| crystal | symmetry | case | theory | remark | ΔE_f [eV/atom] |
|---|---|---|---|---|---|
| SnGeSeTe | R-3m | R-3m order with 38% unlike pairs | AM05 | doubtful: it includes the strain energy of another functional's geometry | -0.27 |